DFT results

compound, theory, remark, periphery-diffusion hopping rate per path along the foot of the step at 25 °C [s⁻¹], periphery-diffusion hopping rate per path along the foot of the step at 100 °C [s⁻¹], periphery-diffusion hopping rate per path along the foot of the step at 250 °C [s⁻¹], periphery-diffusion hopping rate per path along the foot of the step at 400 °C [s⁻¹]
"a single Cu adatom at a B step (with a triangular microfacet), with Sn in every second site of its edge, of Cu(111)", transition-state theory on r2SCAN+rVV10, "this method missed its lab check on barriers; the adatom is metastable, as it's lower once it enters or rearranges the surface; the added element's arrangement is assumed", 2.2e+06, 3.7e+07, 9.2e+08, 5.5e+09
single Ru adatom at a square-microfacet (A-type) step on Ru(0001) with Sn occupying every third site along its edge, transition-state theory on PBEsol, "the same calculation in r2SCAN+rVV10 missed its lab check on barriers; the adatom is metastable, as it's lower once it enters or rearranges the surface; functionals disagree on its spin; the added element's arrangement is assumed", 4.9e-15, 1.4e-09, 0.0023, 6.4
one adsorbed Rh atom at an A-type step (square microfacet) of Rh(111) with an alternating Rh–Ni step edge, transition-state theory on RPBE with PBEsol's prefactor, the same calculation in r2SCAN+rVV10 missed its lab check on barriers; the slab's magnetism may be an artefact; the added element's arrangement is assumed, 0.98, 360, 300000, 1.3e+07